Simulation summary

| compound | functional | remark | result |
|---|---|---|---|
| amorphous SiB0.081C0.371N0.161 (ρ = 2.486 g/cm³) | r2SCAN+rVV10 | a learned potential made the glass | Young's modulus (Y) 170 GPa; bond length averaged over all bonds 2.044 Å; formation energy per atom 0.0751 eV per atom; p -5.0 GPa |
| amorphous SiN0.205 (ρ = 2.543 g/cm³) | r2SCAN+rVV10 | a learned potential made the glass | Young's modulus (Y) 132 GPa; average number of nearest neighbors per atom 3.83; bond length averaged over all bonds 2.188 Å; formation energy per atom -0.0587 eV per atom; p 2.2 GPa |